Computed values

At the r2SCAN+U level, CrTiNbO₆ (P4₂nm, #102) shows a net spin moment of 0.00 μB/atom. According to r2SCAN, BaZn₂N₂ (I4₁/amd, #141) has a net spin moment of 0.00 μB/atom. At the r2SCAN level, Ti₂Nb₃Pt₃B (P6₃/mcm, #193) shows a net spin moment of 0.00 μB/atom. At the PBE+U level, Ac₂MnPoO₆ (Fm3̄m, #225) shows a net spin moment of 0.00 μB/atom.